Pb3Ge [#12], fixed Sn3Ge cell
functional: GGA-PBEsol
mean nearest-neighbor separation: 3.011 Å
average Pb-site bond length (6 nearest neighbors): 3.174 Å

FeCo3 [#25], -3% biaxial (010) strain at constant perpendicular cell length
functional: GGA-PBE
mean nearest-neighbor separation: 2.413 Å
min. Fe–1NN distance: 2.418 Å
maximum distance from Fe to its first-shell neighbors: 2.496 Å

HfZr2Ti3N6 [C2/m], -1.5% biaxial strain in the (001) plane, other dimensions held
functional: r²SCAN
mean nearest-neighbor separation: 2.174 Å
min. N–1NN distance: 2.156 Å
maximum distance from N to its first-shell neighbors: 2.229 Å

Ge2S3Se, sheet
functional: DFT-LDA
mean nearest-neighbor separation: 2.411 Å
thickness excluding van der Waals radii: 2.921 Å
lattice parameter a: 3.413 Å
b: 5.914 Å
average Ge-site bond length (6 nearest neighbors): 2.427 Å

AgCuNiSn [#216], +1.5% biaxial (001) strain at constant perpendicular cell length
functional: GGA-PBE
mean nearest-neighbor separation: 2.742 Å
min. Ni–1NN distance: 2.742 Å
maximum distance from Ni to its first-shell neighbors: 2.742 Å

TaSSe, isolated sheet, in-plane εxx = εyy = +2%
functional: GGA-PBE
mean nearest-neighbor separation: 2.542 Å
thickness excluding van der Waals radii: 3.193 Å
min. Ta–1NN distance: 2.495 Å
maximum distance from Ta to its first-shell neighbors: 2.636 Å

Sn5SSe4 [R-3m], +1% biaxial strain in the (0001) plane, other dimensions held
functional: GGA-PBEsol
mean nearest-neighbor separation: 2.965 Å
min. Sn–1NN distance: 2.909 Å
maximum distance from Sn to its first-shell neighbors: 2.990 Å

Cs2K2NCl [#6], fixed Cs2Rb2NCl cell
functional: GGA-PBEsol
mean nearest-neighbor separation: 2.813 Å
average first-shell bond length around the K site: 2.722 Å

Ba3ReH7 [#194], fixed Sr3ReH7 cell
functional: GGA-PBEsol
mean nearest-neighbor separation: 2.026 Å
average first-shell bond length around the Ba site: 2.632 Å

NaLiAs2Se4 [Cm], +2% uniaxial strain along [010], other dimensions held
functional: GGA-PBEsol
mean nearest-neighbor separation: 2.474 Å
min. As–1NN distance: 2.329 Å
maximum distance from As to its first-shell neighbors: 2.850 Å

matlockite-type SrFBr [#129], -3% [110] uniaxial strain, lateral dimensions fixed
functional: GGA-PBE
mean nearest-neighbor separation: 2.738 Å
min. F–1NN distance: 2.518 Å
maximum distance from F to its first-shell neighbors: 2.518 Å

YSc3Al3N7 [#160], +3.6% biaxial (0001) strain at constant perpendicular cell length
functional: GGA-PBEsol
mean nearest-neighbor separation: 2.214 Å
min. Al–1NN distance: 2.163 Å
maximum distance from Al to its first-shell neighbors: 2.189 Å